First-principles data

With DFT-LDA, we obtain for AlN in the layered hexagonal phase constrained flat, with anion-site O at 6.25% and compensating cation vacancies at 2.08% of cation sites (clamped to the wurtzite phase's (0001) plane at 0% biaxial strain, Al47N45O3 cell) (remark: not checked against measurements) a relative energy (wurtzite film = 0) of 372.4 meV per formula unit. With PBEsol on HSE06 geometries, we obtain for Hf on Al's site next to S on N's site in wurtzite AlN (space group P63mc) (charge +1, spin 1/2, about Cs symmetry, nucleus: Al with 4 N at 1.86 to 1.96 Å, 2.83 Å from the atom with the most spin) a ²⁷Al quadrupolar coupling constant of -5.35 MHz and an atomic spin population (Voronoi partitioning) of 0.021 electrons. With r2SCAN+rVV10, we obtain for the reaction PH3(g) → PH2* + H* (dissociative adsorption; PH2 goes to the Ga atom and H to the Bi atom) at two bonded surface atoms (bare Ga and bare Bi) on clean GaAs (110) (1.35 nm² supercell) a ZPE contribution to the surface reaction barrier Ea, referenced to the adsorbed reactant of -0.14 eV, a zero-point vibrational contribution to the energy of the activated complex, relative to the separated reactants of -0.06 eV, a zero-point correction to E_ads before reaction of 0.08 eV and a change in the product's energy relative to the separated reactants on including ZPE of 0.00 eV. Calculations on CH3CO* dissociation to CH2CO* + H* at the (111) surface of platinum with r2SCAN+rVV10//rev-vdW-DF2 (remark: the same calculation in rev-vdW-DF2 missed its lab check) yield an intrinsic activation energy of the surface step, from the adsorbed reactant of 1.01 eV. With HSE06 ΔSCF on r2SCAN geometries, we obtain for a defect pair of a substitutional W impurity at the Hf site and an O-site vacancy in ordered Hf0.5Zr0.5O2 (space group Pc) (polar orthorhombic phase, Hf and Zr in alternate (001) planes, charge +2, on the O site with 2 Hf at 2.13 to 2.25 Å and 2 Zr at 2.13 to 2.26 Å, atom: Hf with 6 O at 2.01 to 2.22 Å, 2.4 Å from the defect) (remark: such values missed their lab check, which had only other elements; the ground state's spin is unsure; the frozen core may make Hf's shifts 10 to 20% too large) a Hf 4f core-level shift (CLS) referenced to the ideal bulk crystal of 0.01 eV. Calculations on a Zn atom (neighbours O at 1.89, 1.90 and 1.99 Å; nearest metal Ga at 3.02 Å; 4.55 Å from the defect) at an O vacancy with one H 2.1 Å away (charge 0; as H on metal; the missing O was bonded to 1 Ga and 3 Zn; the metals nearest to the vacant site are Ga at 1.7 Å, Zn at 2.1 Å, Zn at 2.4 Å, Zn at 2.4 Å and Zn at 3.3 Å) in amorphous gallium-zinc oxide (1:2 Ga:Zn) with DFT (r2SCAN) (remark: not checked against measurements; a learned potential made the glass; it may ionize in a larger cell; the isotropic part lacks core polarization; this form is never the stable one in HSE06) yield a contact hyperfine coupling to the Zn-67 nucleus of 31.3 MHz, a smallest-magnitude principal value of the ⁶⁷Zn hyperfine tensor of 30.7 MHz, a zinc-67 principal hyperfine parameter A of intermediate magnitude of 31.1 MHz and a ⁶⁷Zn hyperfine coupling Azz (largest-magnitude principal value) of 32.2 MHz. With DFT (r2SCAN), we obtain for an O atom (bonded to 4 In; 2.70 Å from the defect) at an O vacancy (charge 0; the missing O was bonded to 4 In; nearest metals In at 1.9 Å, In at 2.0 Å, In at 2.4 Å, In at 2.5 Å and In at 3.6 Å) in amorphous In2O3 (a-In2O3) (remark: not checked against measurements; a learned potential made the glass; it may ionize in a larger cell; with the core hole its sign may differ) an initial-state ΔBE(O 1s) vs. the O mean in the defect-free film of 0.79 eV and an initial-state O 1s core-level shift (CLS) from the same atom's binding energy in the pristine structure of 0.20 eV. Calculations on a Ga atom (bonded to 5 O; 3.26 Å from the defect) at interstitial H (charge -1; as a hydroxyl; nearest metals Ga at 2.5 Å, In at 2.6 Å, In at 2.6 Å, Ga at 2.6 Å and In at 3.1 Å) in amorphous In-Ga-Zn oxide (In:Ga:Zn = 3:1:1) with DFT (r2SCAN) (remark: not checked against measurements; a learned potential made the glass; metals trap two of the electrons, and in HSE06 such forms are almost never as stable as charge +1; without the cell's charged background, about 0.2 eV higher per unit of positive charge; with the core hole its sign may differ) yield an initial-state ΔBE(Ga 1s) vs. the Ga mean in the defect-free film of 0.24 eV and an initial-state Ga 1s core-level shift (CLS) from the same atom's binding energy in the pristine structure of 0.50 eV.